Computed values

With r2SCAN with HSE06 band edges, we obtain for N on O's site in Mg2(SeO3)F2 (space group Pnma) (site 4c at 0.16 0.25 0.1) a ZPL position for electron capture by a center of charge 0 of 3.81 eV, a lattice reorganization energy λ (e⁻ capture, initial q = 0) of 1.00 eV, a mean phonon energy of the q → q − 1 electron-capture transition with q = 0 of 68 meV, a Huang–Rhys factor (lower bound) for electron capture in the 0 charge state of 14.6, a classical CC-diagram barrier to nonradiative electron trapping by a defect of charge 0 of 1.98 eV and an E_em (radiative e⁻ capture, initial charge 0) of 2.81 eV.
Calculations on a (010)-oriented surface of monoclinic SrLaMgTaO₆ (space group Pc) (O termination above O and La, from the bulk band edges) with r²SCAN yield a conduction band minimum below the vacuum level of 2.09 eV.